| Compound | Symmetry | System | Functional | Result |
|---|---|---|---|---|
| TiTaO4 | Pmma, no. 51 | - | r²SCAN+U | formation energy -3.14 eV/atom |
| ZnTaN2 | Cmcm, no. 63 | - | r²SCAN | volume 12.8 Å³/atom |
| CrTa8Nb7S8 | P4mm, no. 99 | double counting: fixed, bands: pbesol, kelvin: 600 | PBEsol+DMFT at 600 K with a fixed double counting | magnetic ions' share of the states at the poorer edge of the gap by DMFT, taken as 0 if there is no gap or a wide band sets it 0.00 % |
| Na4Li8Sn3Te12 | C2, no. 5 | - | HSEsol | volume 30.9 Å³/atom |